Calculated properties

Task: estimate the HSE06 (relaxed in HSE06) result for V_O in low-density a-InGaZnO<sub>4</sub> (5.53 g/cm³) (E<sub>F</sub> at CBM, ½O<sub>2</sub> as reference state, 168-atom structure no. 1) (remark: a learned potential made the glass; not checked against measurements).
Answer: formation energy of the most stable site plus percolation barrier for migration, charge +2 4.02 eV